Simulation summary

We ran DFT-PBEsol on a Se atom occupying an I lattice site (Se_I) in tetragonal Rb2N3I in #127 (1 in 8) and found that its calculated largest E_g near the Fermi energy is 3.210 eV and its calculated ε(lowest unoccupied) − ε(highest occupied) is 0.228 eV.